DFT results

PBEsol gives a silicon-on-carbon substitution (next to 4 Ta and 2 Zr) in cubic ZrTa3C4 in Pm-3m, no. 221 (1 of 16 replaced) a unit-cell parameter a of 4.535 Å, an average bond length at the dopant site (6 nearest neighbors) of 2.413 Å and a ΔV_atom/V_atom of 3.047 %. PBE predicts that orthorhombic ZrNbZn2 in Amm2, no. 38 has a unit-cell parameter a of 4.109 Å, a b of 3.164 Å, a unit cell dimension c of 10.91 Å, a calculated density of 7.372 g/cm3, an average nearest-neighbour interatomic distance of 2.664 Å and a smallest interatomic separation of 2.507 Å. PBEsol predicts that Ga substituting for Pt (next to 3 S and 3 Se) in a sheet of Pt4S4TeSe3 (25% Ga) has a unit-cell parameter a of 7.212 Å, a thickness t measured between outermost atomic centres of 2.820 Å, an average bond length at the dopant site (6 nearest neighbors) of 2.538 Å and a relative variation of the area per atom of -2.114 %. PBEsol predicts that an iron-on-manganese substitution in hexagonal MnPdGe in P-62m, no. 189 (1 of 9 replaced) has a unit-cell parameter a of 7.051 Å, a unit cell dimension c of 2.953 Å, an average bond length at the dopant site (13 nearest neighbors) of 2.758 Å and a ΔV_atom/V_atom of -0.473 %. PBE+D3(BJ) predicts that Pt2SSe3 in P3m1 has a unit-cell parameter a of 7.449 Å and a unit cell dimension c of 9.546 Å. r2SCAN gives HfSF2 in P4/mmm a unit-cell parameter a of 4.133 Å and a unit cell dimension c of 4.837 Å. PBEsol gives Ga substituting for Si in Si2N2O in Cmc21 (1 in 12) a unit-cell parameter a of 9.017 Å, a b of 5.550 Å, a unit cell dimension c of 4.915 Å, an average bond length at the dopant site (4 nearest neighbors) of 1.863 Å and a ΔV_atom/V_atom of 2.481 %. PBEsol predicts that Bi substituting for Mg in perovskite KMgF3 in Pm-3m (25% Bi) has a unit-cell parameter a of 4.172 Å, an average bond length at the dopant site (6 nearest neighbors) of 2.350 Å and a ΔV_atom/V_atom of 14.39 %. PBEsol predicts that orthorhombic Cs2SnBr2I4 in Imm2, no. 44 has a unit-cell parameter a of 8.093 Å, a b of 11.35 Å, a unit cell dimension c of 8.010 Å, a calculated density of 4.749 g/cm3, an average nearest-neighbour interatomic distance of 3.036 Å and a smallest interatomic separation of 2.639 Å. LDA predicts that monoclinic ordered Ba0.5Sr0.5TiO3 in Cm, no. 8 has a unit-cell parameter a of 5.534 Å, a b of 5.531 Å, a unit cell dimension c of 7.811 Å, a calculated density of 5.788 g/cm3, an average nearest-neighbour interatomic distance of 2.068 Å and a mean interatomic distance between strontium and its 12 nearest neighbouring atoms of 2.733 Å. PBEsol predicts that orthorhombic ordered Pt5TlAs0.5P0.5 in Pmmm, no. 47 has a unit-cell parameter a of 3.988 Å, a b of 7.111 Å and a unit cell dimension c of 7.977 Å. PBE gives a tantalum-on-titanium substitution in tetragonal PTO (25% Ta substitution) a unit-cell parameter a of 3.964 Å, a unit cell dimension c of 4.316 Å, a mean nearest-neighbor distance d_NN of the dopant site of 1.884 Å and a ΔV_atom/V_atom of -3.473 %.